Calculations on NbAl12 in Im-3 with linear response in r2SCAN yield an e-ph coupling parameter λ from the r²SCAN meta-GGA of 0.79. With linear response in r2SCAN, we obtain for Th2NiC2 in I4/mmm an e-ph coupling parameter λ from the r²SCAN meta-GGA of 0.19. Calculations on 211 MAX phase Nb2AlC with linear response in r2SCAN yield an e-ph coupling parameter λ from the r²SCAN meta-GGA of 0.35. Calculations on Sc3Ni20P6 in Fm-3m with linear response in r2SCAN yield an e-ph coupling parameter λ from the r²SCAN meta-GGA of 0.31. With linear response in r2SCAN, we obtain for CaPd4Si2 in P4_2/mnm an e-ph coupling parameter λ from the r²SCAN meta-GGA of 0.39.